Formula; Space group; Method; Average interband ε₂ between 800 and 2500 nm
Sc₃IrC₄ (scandium iridium carbide); #12; r2SCAN; 17
CeRu₂Si₂ (cerium ruthenium silicide); #139; r2SCAN; 31
Hf2Rh3In2; R-3m; r2SCAN; 26
La5SnBi4; I4/m; r2SCAN+rVV10; 13
CuAg6Zn5; Immm; r2SCAN; 8.0
Eu₂Ta₂O₇ (europium tantalum oxide); #63; r2SCAN; 4.6
Zr₂TeSe; #99; r2SCAN; 22
NdCo₂B₂ (neodymium cobalt boride); #139; r2SCAN; 22